Computed values

r²SCAN+U+rVV10 run on Br7Fr3Mn2 [I4/mmm] finished: shortest Mn–Br bond length = 2.66 Å, shortest Fr–Br bond length = 3.68 Å
r2SCAN run on Al2PtRu [P4/mmm] finished: Ru 4d orbital occupancy per atom = 7.7, occupied Ru 4d band centre relative to EF = -2.85 eV, Pt 5d orbital occupancy per atom = 9.0, occupied Pt 5d band centre relative to EF = -4.80 eV, Al 3p orbital occupancy per atom = 2.1, occupied Al 3p band centre relative to EF = -4.99 eV
r2SCAN run on VSb2 [I4/mcm] finished: absorptive part of the interband relative permittivity at 3 eV = 27, absorptive part of the interband relative permittivity at 5 eV = 11
r2SCAN run on CdCsF7Hf [Cmcm] finished: mean Cs Bader volume = 34.5 Å^3, mean Cd Bader volume = 13.9 Å^3, mean Hf Bader volume = 9.4 Å^3, mean F Bader volume = 15.2 Å^3
r²SCAN+SOC run on Na3O2S2V [Pbca] finished: SOC-corrected r2SCAN band gap = 2.59 eV
r2SCAN run on Al4Ga4Mn4Y [I4/mmm] finished: average Y Bader charge = 1.58 e, average Mn Bader charge = -0.48 e, average Ga Bader charge = -0.58 e, average Al Bader charge = 0.66 e
r2SCAN run on SmFeSi [P4/nmm] finished: L* = 72, a* (CIELAB colour) = 4, CIELAB b* = 2, CIELAB chroma = 4
r²SCAN shifted to the HSE06 gap+SOC run on BiHf2InPt2 [I-42d] finished: ordinary index no at 589 nm (E ⊥ c) = 5.30, nc(589 nm) = 5.48
r2SCAN run on Np2S5Sr [P2_1/c] finished: average Sr Bader charge = 1.55 e, average Np Bader charge = 2.05 e, average S Bader charge = -1.13 e
r2SCAN run on HfNiZnAl [F-43m] finished: Hf 5d PDOS at EF (states/eV/Hf atom) = 0.49, Ni 3d PDOS at EF (states/eV/Ni atom) = 0.39, Zn 3d PDOS at EF (states/eV/Zn atom) = 0.009, Al 3p PDOS at EF (states/eV/Al atom) = 0.18
r2SCAN run on AuIn4 [Ccce] finished: mean Au Bader volume = 25.6 Å^3, mean In Bader volume = 24.7 Å^3
r2SCAN run on Ge2ZnZr [P4/nmm] finished: shortest Zn–Ge bond length = 2.62 Å, closest Ge–Ge contact distance = 2.70 Å, shortest Zr–Ge bond length = 2.80 Å
r2SCAN run on MoPd3Pt3 [P6_3/m] finished: real dielectric function ε1(633 nm) = -14, ε2 at 633 nm = 36
r2SCAN run on CaMg2Ni [Cmcm] finished: position of the reflectivity dip = 700 nm, reflectivity at the dip wavelength = 64 %
r2SCAN run on CoNi3 [I4/mmm] finished: L* = 85, a* (CIELAB colour) = 1, CIELAB b* = -1, CIELAB chroma = 1
r2SCAN run on Ca2GePd [Amm2] finished: real dielectric function ε1(633 nm) = -1.1, ε2 at 633 nm = 16
r²SCAN+rVV10 run on P6Pu2Sr3U [C2/m] finished: shortest U–P bond length = 2.77 Å, shortest Pu–P bond length = 2.84 Å, shortest Sr–P bond length = 3.08 Å
r²SCAN+rVV10 run on AgBiFr2 [Cmcm] finished: E_form = -0.38 eV/atom
r²SCAN+rVV10 run on Tl3MnHf2Se6 [C2/m] finished: zz component of the Mn electric-field-gradient tensor in its principal axis system = -0.11 ×10²¹ V/m², asymmetry parameter of the electric field gradient at Mn = 0.42, Mn quadrupolar coupling constant CQ (absolute value) = 0.869 MHz, highest Mn NQR frequency = 0.253 MHz, zz component of the Hf electric-field-gradient tensor in its principal axis system = -2.81 ×10²¹ V/m², asymmetry parameter of the electric field gradient at Hf = 0.07
r2SCAN run on Sr2CaBiO6 [P21/c] finished: plasma frequency = 0.65 eV, root-mean-square Fermi velocity = 0.79 ×10⁵ m/s, product of electrical resistivity ρ and carrier mean free path λ = 98.3 ×10⁻¹⁶ Ω m², smallest intraband plasma frequency = 0.56 eV, maximum Drude plasma frequency = 0.74 eV, product of resistivity and electron mean free path along the most favourable axis = 80.9 ×10⁻¹⁶ Ω m²
r2SCAN run on Ni8P2Sb [C2/m] finished: absorptive part of the interband relative permittivity at 0.5 eV = 58, absorptive part of the interband relative permittivity at 0.75 eV = 46, absorptive part of the interband relative permittivity at 1 eV = 34, absorptive part of the interband relative permittivity at 1.25 eV = 26, absorptive part of the interband relative permittivity at 1.5 eV = 22, absorptive part of the interband relative permittivity at 2 eV = 16
r²SCAN+rVV10 run on Bi2Mg [I4/mmm] finished: volume per atom = 28.6 Å³ per atom
r2SCAN run on La4O8S4Ti3 [C2] finished: shear elastic modulus = 51.6 GPa, E = 131 GPa, Poisson coefficient = 0.27, theoretical density = 5.17 g/cm^3, bulk modulus B = 92.7 GPa, universal elastic anisotropy index = 0.50
r²SCAN+rVV10 run on K3CrS4 [Fmm2] finished: E_form = -1.11 eV/atom